When HfTiN (Cmmm) is calculated with isotropic Eliashberg theory in r²SCAN, the superconducting transition temperature from isotropic Eliashberg theory is 0.6 K.

When Hf4ON (P21/c) is calculated with isotropic Eliashberg theory in r²SCAN, the superconducting transition temperature from isotropic Eliashberg theory is 0.4 K.

We ran isotropic Eliashberg theory in r²SCAN on La5As4S (Immm) and found that its superconducting transition temperature from isotropic Eliashberg theory is 0.0 K.

When 1T-TiSe2 is calculated with isotropic Eliashberg theory in PBEsol, the superconducting transition temperature from isotropic Eliashberg theory is 1.2 K.

When Zr4Cd2O (C2/m) is calculated with isotropic Eliashberg theory in r²SCAN, the superconducting transition temperature from isotropic Eliashberg theory is 2.6 K.

We ran isotropic Eliashberg theory in r²SCAN on LiSc3Ru2 (P-3m1) (spin-orbit: if heavy) and found that its superconducting transition temperature from isotropic Eliashberg theory is 0.0 K.

When Ti2GaGe3 (Amm2) is calculated with isotropic Eliashberg theory in r²SCAN, the superconducting transition temperature from isotropic Eliashberg theory is 0.0 K.

We ran isotropic Eliashberg theory in r²SCAN on Ir2ZrSi (Cmcm) and found that its superconducting transition temperature from isotropic Eliashberg theory is 0.7 K.

When Sc4TiN5 (I4/m) is calculated with isotropic Eliashberg theory in PBEsol, the superconducting transition temperature from isotropic Eliashberg theory is 0.0 K.

We ran Eliashberg theory (on r²SCAN's linear response, with PBEsol's spin-orbit correction) on NaBaSn2 (Amm2) (spin-orbit: if heavy) and found that its superconducting transition temperature from isotropic Eliashberg theory is 0.0 K, its anisotropic Eliashberg Tc with the r2SCAN functional (incl. SOC correction, if any) is 0.0 K, its EPC constant λ is 0.29, its α²F-weighted log-average phonon energy from r2SCAN, including any correction for SOC is 8.2 meV, its γ (r2SCAN, with SOC correction if any) is 3.89 mJ/(mol K²) and its electron–phonon coupling constant times mean square phonon energy (r2SCAN, including any spin–orbit correction) is 30 meV².

We ran isotropic Eliashberg theory in r²SCAN on TiVN (P31m) (spin-orbit: if heavy) and found that its superconducting transition temperature from isotropic Eliashberg theory is 0.3 K.

When Ru3AlSi2 (Pmma) is calculated with isotropic Eliashberg theory in r²SCAN, the superconducting transition temperature from isotropic Eliashberg theory is 0.0 K.

When NaSc2S3 (P-3m1) (spin-orbit: if heavy) is calculated with isotropic Eliashberg theory in r²SCAN, the superconducting transition temperature from isotropic Eliashberg theory is 0.2 K.

When cubic Ti2C is calculated with isotropic Eliashberg theory in r²SCAN, the superconducting transition temperature from isotropic Eliashberg theory is 0.0 K.